First-principles data

Compound	Symmetry	Case	Functional	Result
Zr2TiSiO8	Cmm2	Bi replacing Zr (site 1 of 2), 1 in every 8 substituted	HSEsol	calculated largest eigenvalue gap in the neighborhood of the Fermi level 1.435 eV; calculated energy gap between occupied and unoccupied states 0.889 eV; total spin moment m_s of the cell 1 Bohr magnetons; largest local magnetic moment (spin contribution) 0.174 Bohr magnetons
CsNaZnS2	C2/c	(001) surface, 8.2 Å film	PET-OMAD-S (machine-learned potential)	γ_surf 0.33 J m⁻²